DFT results

zirconium osmium silicide Zr2OsSi2 [No. 127] / r2SCAN / mean Bader charge (Zr): 1.51 e / mean Bader charge (Os): -1.59 e / mean Bader charge (Si): -0.72 e
Y8SiSe3S4 [No. 166] / r2SCAN / electrons per atom (filled shells, Y 4d): 2.1 / electrons per atom (filled shells, Si 3p): 3.2 / band centre from the Fermi level (filled shells, Si 3p): -2.25 eV / electrons per atom (filled shells, Se 4p): 4.6 / band centre from the Fermi level (filled shells, Se 4p): -4.96 eV / electrons per atom (filled shells, S 3p): 4.6
Mg4Se3S [Pm-3m] / r2SCAN shifted to the HSE06 gap / onset of direct absorption at 10 per μm: 4.73 eV / direct absorption at 589 nm: 0.00 per μm / efficiency of an ideal solar cell 0.5 μm thick by direct absorption: 0.2 %
K3TlCe3S8 [R-3m] / r2SCAN+rVV10 / largest spin moment within a sphere: 0.66 μB
intermetallic YMgCu2Ga2 [No. 164] / r2SCAN / mean Bader basin volume (Y): 16.5 Å³ / mean Bader basin volume (Mg): 5.7 Å³ / mean Bader basin volume (Cu): 19.3 Å³ / mean Bader basin volume (Ga): 21.7 Å³
Y6SbTe3Se2 [No. 12] / r2SCAN+rVV10 / colour CIELAB (L*): 54 / colour CIELAB (a*): 11 / colour CIELAB (b*): 1 / colour CIELAB (C*): 11
intermetallic Mg2PtZn6 [No. 12] / r2SCAN / reflectance (450 nm): 67 % / reflectance (550 nm): 67 % / reflectance (633 nm): 69 % / reflectance (650 nm): 69 %
intermetallic Y3Zn2Al7 [No. 166] / r2SCAN / reflectance (450 nm): 61 % / reflectance (550 nm): 63 % / reflectance (633 nm): 64 % / reflectance (650 nm): 64 %
titanium selenide Ti3Se2 [No. 139] / r2SCAN+rVV10 / states at the Fermi level per eV per atom of its element (Ti 3d): 0.59 / states at the Fermi level per eV per atom of its element (Se 4p): 0.043
barium plutonium ruthenium oxide Ba4PuRu3O12 [No. 166] / r2SCAN+U / plasma frequency: 0.48 eV / rms Fermi velocity: 1.09 ×10⁵ m/s / resistivity times mean free path: 266 ×10⁻¹⁶ Ω m² / lowest plasma frequency: 0.35 eV / highest plasma frequency: 0.67 eV / resistivity times mean free path along best axis: 154 ×10⁻¹⁶ Ω m²
Cu6InO8 [Fm-3m] / r2SCAN / net magnetic moment: 0.1 μB/atom
Bi3SbAs4 [No. 221] / r2SCAN+rVV10 / bulk modulus: 73 GPa